Computed values

Crystal, Symmetry, Case, Functional, Remark, Result
Al5InN6, "P31m, #157", -, PBEsol, -, density ρ 4.132 g/cc; mean NN distance 1.908 Å; lattice parameter a 5.505 Å; cell parameter along the c axis 5.110 Å; average distance from Al to its 4 nearest neighbors 1.902 Å; average distance from In to its 4 nearest neighbors 2.138 Å
InBSb2, "P3m1, #156", "(11-20) facet, 4.0 Å thin film", PBEsol, -, ionisation energy 4.95 eV
SnSi2O6, C2/c, -, PBE, -, formation energy per atom -2.36 eV atom⁻¹
HfZrSe4, "C2/m, #12", "2D sheet, 4-layer stack", PBE+D3(BJ), -, electron affinity χ 5.21 eV
Hf3Nb5N8, "Pmm2, #25", "As replacing N (As(N)) (site 2 of 4), 1 of 16 replaced", r2SCAN, doubtful: it includes the strain energy of another functional's geometry, ΔE_sub 5.45 eV
MgZnSnSiO6, "R3, #146", -, MACE-MPA-0 (machine-learned potential), -, formation energy per atom -2.23 eV atom⁻¹
H4Pb2CuO4BrCl, "P4mm, #99", -, SevenNet-0 (machine-learned potential), -, elastic modulus C44 2.77 GPa; highest Γ-point phonon frequency of the simulation cell 3415 cm^-1; ΔH_mix relative to H4Pb2CuO4Cl2 (P4mm) and H4Pb2CuO4Br2 (P4mm) 5.067 meV atom⁻¹; Poisson's ratio νH in the Hill approximation 0.360
metallic silver, "Fm-3m, #225", "substitutional Hg dopant (Hg(Ag)), 1 of 27 replaced", PBE, doubtful, ΔE_sub 0.16 eV